First-principles data

Crystal  Symmetry  Case  Theory  Maximum dynamically screened moment of a d shell in the paramagnetic state [Bohr magnetons]  Largest instantaneous d-shell moment m_inst [Bohr magnetons]  Quasiparticle mass enhancement
VCrPt2  P4/mmm  2 + 2 superlattice  PBEsol+DMFT  1.798  2.697  2.720